First-principles data

When Ru adatom (single) on Ru(0001), top layer Ru_3Zn in composition is calculated with transition-state theory on r2SCAN+rVV10 with PBEsol's prefactor (remark: not checked against measurements; the slab's magnetism may be an artefact; the added element's arrangement is assumed), the surface-diffusion hop rate per path, lowest-barrier direction, 25 °C is 8.3e-06 s⁻¹, the surface-diffusion hop rate per path, lowest-barrier direction, 100 °C is 0.029 s⁻¹, the surface-diffusion hop rate per path, lowest-barrier direction, 250 °C is 320 s⁻¹ and the surface-diffusion hop rate per path, lowest-barrier direction, 400 °C is 55000 s⁻¹.
We ran transition-state theory on RPBE on an isolated Ru adatom on Co(0001) with 25% Si in the top layer (remark: not checked against measurements; the added element's arrangement is assumed) and found that its surface-diffusion hop rate per path, lowest-barrier direction, 25 °C is 500000 s⁻¹, its surface-diffusion hop rate per path, lowest-barrier direction, 100 °C is 1.2e+07 s⁻¹, its surface-diffusion hop rate per path, lowest-barrier direction, 250 °C is 4.3e+08 s⁻¹ and its surface-diffusion hop rate per path, lowest-barrier direction, 400 °C is 3.2e+09 s⁻¹.
When a single Cu adatom on one layer of pseudomorphic Ir on Rh(111) is calculated with transition-state theory on r2SCAN+rVV10 with PBEsol's prefactor (remark: not checked against measurements; the program warned about an electronic state; the slab's magnetism may be an artefact; the added element's arrangement is assumed; only a scale, as the barrier is under 3 kT), the surface-diffusion hop rate per path, lowest-barrier direction, 400 °C is 1.4e+11 s⁻¹.
When an isolated Mo adatom on Cu(100) with 25% Pd in the top layer is calculated with transition-state theory on r2SCAN+rVV10 (remark: not checked against measurements; the added element's arrangement is assumed), the surface-diffusion hop rate per path, lowest-barrier direction, 25 °C is 68000 s⁻¹, the surface-diffusion hop rate per path, lowest-barrier direction, 100 °C is 2.3e+06 s⁻¹, the surface-diffusion hop rate per path, lowest-barrier direction, 250 °C is 1.3e+08 s⁻¹ and the surface-diffusion hop rate per path, lowest-barrier direction, 400 °C is 1.2e+09 s⁻¹.
We ran transition-state theory on r2SCAN+rVV10 on Mo adatom on Mo(110), ε_biax = +1.5% (remark: not checked against measurements) and found that its surface-diffusion hop rate per path, lowest-barrier direction, 25 °C is 180 s⁻¹, its surface-diffusion hop rate per path, lowest-barrier direction, 100 °C is 19000 s⁻¹, its surface-diffusion hop rate per path, lowest-barrier direction, 250 °C is 3.7e+06 s⁻¹ and its surface-diffusion hop rate per path, lowest-barrier direction, 400 °C is 6.8e+07 s⁻¹.
We ran transition-state theory on PBEsol with r2SCAN+rVV10's prefactor on a single molybdenum adatom on tungsten (110) subjected to 3% in-plane biaxial compression (remark: not checked against measurements) and found that its surface-diffusion hop rate per path, lowest-barrier direction, 25 °C is 0.11 s⁻¹, its surface-diffusion hop rate per path, lowest-barrier direction, 100 °C is 51 s⁻¹, its surface-diffusion hop rate per path, lowest-barrier direction, 250 °C is 56000 s⁻¹ and its surface-diffusion hop rate per path, lowest-barrier direction, 400 °C is 2.7e+06 s⁻¹.
When a single Pd atom adsorbed on Ta(110) is calculated with transition-state theory on RPBE with r2SCAN+rVV10's prefactor (remark: the same calculation in r2SCAN+rVV10 missed its lab check on barriers), the surface-diffusion hop rate per path, lowest-barrier direction, 25 °C is 12000 s⁻¹, the surface-diffusion hop rate per path, lowest-barrier direction, 100 °C is 490000 s⁻¹, the surface-diffusion hop rate per path, lowest-barrier direction, 250 °C is 3.5e+07 s⁻¹ and the surface-diffusion hop rate per path, lowest-barrier direction, 400 °C is 3.8e+08 s⁻¹.
When a single Rh adatom on one layer of pseudomorphic Rh on Ir(111) is calculated with transition-state theory on RPBE with r2SCAN+rVV10's prefactor (remark: not checked against measurements; functionals disagree on its spin; the added element's arrangement is assumed; only a scale, as the barrier is under 3 kT), the surface-diffusion hop rate per path, lowest-barrier direction, 250 °C is 1.1e+11 s⁻¹ and the surface-diffusion hop rate per path, lowest-barrier direction, 400 °C is 2.1e+11 s⁻¹.
We ran transition-state theory on rev-vdW-DF2 with r2SCAN+rVV10's prefactor on a single Mo adatom on monolayer WSe2 (remark: the same calculation in r2SCAN+rVV10 missed its lab check on barriers; only a scale, as the barrier is under 3 kT) and found that its surface-diffusion hop rate per path, lowest-barrier direction, 250 °C is 1.3e+11 s⁻¹ and its surface-diffusion hop rate per path, lowest-barrier direction, 400 °C is 2.2e+11 s⁻¹.
When a single Mo adatom on bare MgO(100) is calculated with transition-state theory on HSE06//r2SCAN+rVV10 with r2SCAN+rVV10's prefactor (remark: the same calculation in r2SCAN+rVV10 missed its lab check on barriers; only a scale, as the barrier is under 3 kT), the surface-diffusion hop rate per path, lowest-barrier direction, 400 °C is 6.9e+10 s⁻¹.